DFT results

r²SCAN predicts that tetragonal NbO8ScSi2 (No. 119) (at a temperature of 600 K) has a percentage ratio of third-order to harmonic forces under classical thermal sampling of 17, a % of heat-carrying phonon scattering from 4ph processes of 8 and a Wigner coherence term as a percentage of total κL of 10.
r²SCAN gives orthorhombic BaN2Si (No. 64) (at a temperature of 300 K) a percentage ratio of third-order to harmonic forces under classical thermal sampling of 13, a % of heat-carrying phonon scattering from 4ph processes of 5 and a Wigner coherence term as a percentage of total κL of 3.
r2SCAN+rVV10 gives tetragonal In2MgS4 (No. 121) (at a temperature of 600 K) a percentage ratio of third-order to harmonic forces under classical thermal sampling of 28, a % of heat-carrying phonon scattering from 4ph processes of 19 and a Wigner coherence term as a percentage of total κL of 4.
r²SCAN gives monoclinic K4Na2O6Te (No. 14) (at a temperature of 300 K) a percentage ratio of third-order to harmonic forces under classical thermal sampling of 19, a % of heat-carrying phonon scattering from 4ph processes of 10 and a Wigner coherence term as a percentage of total κL of 29.
r²SCAN gives orthorhombic CaO4Sr3 (No. 65) (at a temperature of 300 K) a percentage ratio of third-order to harmonic forces under classical thermal sampling of 15, a % of heat-carrying phonon scattering from 4ph processes of 10 and a Wigner coherence term as a percentage of total κL of 5.
r²SCAN gives Cu4HfSe4 (I-42m) (at 300 K) a percentage ratio of third-order to harmonic forces under classical thermal sampling of 20, a % of heat-carrying phonon scattering from 4ph processes of 11 and a Wigner coherence term as a percentage of total κL of 5.
r²SCAN predicts that double perovskite CaO6Sr2Te (at a temperature of 300 K) has a percentage ratio of third-order to harmonic forces under classical thermal sampling of 14, a % of heat-carrying phonon scattering from 4ph processes of 12 and a Wigner coherence term as a percentage of total κL of 11.
r²SCAN predicts that monoclinic CaO3Se (No. 14) (at a temperature of 600 K) has a percentage ratio of third-order to harmonic forces under classical thermal sampling of 22, a % of heat-carrying phonon scattering from 4ph processes of 17 and a Wigner coherence term as a percentage of total κL of 32.
r²SCAN gives full-Heusler Ru2SiTi (at a temperature of 600 K) a percentage ratio of third-order to harmonic forces under classical thermal sampling of 14, a % of heat-carrying phonon scattering from 4ph processes of 11 and a Wigner coherence term as a percentage of total κL of 1.
r²SCAN predicts that triclinic B2ClO4Pr (No. 2) (at a temperature of 300 K) has a percentage ratio of third-order to harmonic forces under classical thermal sampling of 13, a % of heat-carrying phonon scattering from 4ph processes of 11 and a Wigner coherence term as a percentage of total κL of 7.
r²SCAN gives tetragonal Cu2La2O5 (No. 84) (at a temperature of 300 K) a percentage ratio of third-order to harmonic forces under classical thermal sampling of 17, a % of heat-carrying phonon scattering from 4ph processes of 3 and a Wigner coherence term as a percentage of total κL of 6.
r²SCAN predicts that orthorhombic CaOSZn (No. 62) (at a temperature of 300 K) has a percentage ratio of third-order to harmonic forces under classical thermal sampling of 21, a % of heat-carrying phonon scattering from 4ph processes of 6 and a Wigner coherence term as a percentage of total κL of 3.
r²SCAN gives triclinic CuF6Ir (No. 2) (at a temperature of 600 K) a percentage ratio of third-order to harmonic forces under classical thermal sampling of 26, a % of heat-carrying phonon scattering from 4ph processes of 17 and a Wigner coherence term as a percentage of total κL of 14.
r²SCAN predicts that orthorhombic B2GeO8Tb2 (No. 60) (at a temperature of 300 K) has a percentage ratio of third-order to harmonic forces under classical thermal sampling of 12, a % of heat-carrying phonon scattering from 4ph processes of 4 and a Wigner coherence term as a percentage of total κL of 7.
r²SCAN gives hexagonal MgNa2Sn (No. 194) (at a temperature of 300 K) a percentage ratio of third-order to harmonic forces under classical thermal sampling of 23, a % of heat-carrying phonon scattering from 4ph processes of 10 and a Wigner coherence term as a percentage of total κL of 7.
r²SCAN gives tetragonal NV (No. 109) (at a temperature of 300 K) a percentage ratio of third-order to harmonic forces under classical thermal sampling of 9, a % of heat-carrying phonon scattering from 4ph processes of 1 and a Wigner coherence term as a percentage of total κL of 0.00.
r²SCAN gives MgS4Sc2 thiospinel (at a temperature of 300 K) a percentage ratio of third-order to harmonic forces under classical thermal sampling of 18, a % of heat-carrying phonon scattering from 4ph processes of 6 and a Wigner coherence term as a percentage of total κL of 4.
r²SCAN gives Pb2UTeO8 (P21/c) (at 300 K) a percentage ratio of third-order to harmonic forces under classical thermal sampling of 15, a % of heat-carrying phonon scattering from 4ph processes of 9 and a Wigner coherence term as a percentage of total κL of 13.
r²SCAN predicts that orthorhombic CuScSe4Zr (No. 74) (at a temperature of 300 K) has a percentage ratio of third-order to harmonic forces under classical thermal sampling of 21, a % of heat-carrying phonon scattering from 4ph processes of 7 and a Wigner coherence term as a percentage of total κL of 6.
r2SCAN+U predicts that Sr2CoO2Cl2 (I4/mmm) (at 600 K) has a percentage ratio of third-order to harmonic forces under classical thermal sampling of 24, a % of heat-carrying phonon scattering from 4ph processes of 17 and a Wigner coherence term as a percentage of total κL of 15.
r²SCAN gives Hf2S (P63/mmc) (at 300 K) a percentage ratio of third-order to harmonic forces under classical thermal sampling of 15, a % of heat-carrying phonon scattering from 4ph processes of 10 and a Wigner coherence term as a percentage of total κL of 0.00.
r²SCAN predicts that monoclinic AsCsF4O (No. 14) (at a temperature of 300 K) has a percentage ratio of third-order to harmonic forces under classical thermal sampling of 15, a % of heat-carrying phonon scattering from 4ph processes of 26 and a Wigner coherence term as a percentage of total κL of 39.
r²SCAN gives hexagonal Ba2NbO6Rh (No. 194) (at a temperature of 600 K) a percentage ratio of third-order to harmonic forces under classical thermal sampling of 20, a % of heat-carrying phonon scattering from 4ph processes of 13 and a Wigner coherence term as a percentage of total κL of 27.
r²SCAN predicts that orthorhombic FeSSe (No. 31) (at a temperature of 600 K) has a percentage ratio of third-order to harmonic forces under classical thermal sampling of 14, a % of heat-carrying phonon scattering from 4ph processes of 7 and a Wigner coherence term as a percentage of total κL of 1.